First-principles data

orthorhombic Ca2CuNiN2 (space group #47) | r2SCAN | incompressibility 110 GPa
Ta15W (space group Pm-3m) | r2SCAN | incompressibility 208 GPa